DFT results

exit-channel complex of the gas-phase GaHF2 + SiH4 → GaH2F + SiH3F ligand exchange, spin singlet / ωB97X-D3(BJ) / r_Ga–F (bond cleaved in the reaction) 2.19 Å / Mayer bond index of the Ga-F bond that the reaction cleaves 0.20 / r_Si–H (bond cleaved in the reaction) 4.07 Å / Mayer bond index of the Si-H bond that the reaction cleaves 0.00 / r_Ga–H (bond formed during the reaction) 1.56 Å / Ga–H Mayer BO (bond made in the reaction) 0.96